Simulation summary

PuNiGa (P-62m) / r2SCAN / sizes of spin moments (with spin-orbit coupling, Pu): 4.39 μB